Calculated properties

Crystal	Space group	System	Functional	Density of states within about 0.2 eV of the Fermi level [states/eV per atom]
AgTeS2	Pmn21	at 4 GPa	r2SCAN meta-GGA	0.220
TiTa<sub>2</sub>Al<sub>2</sub>	P4/mbm, no. 127	-	r2SCAN+SOC	0.590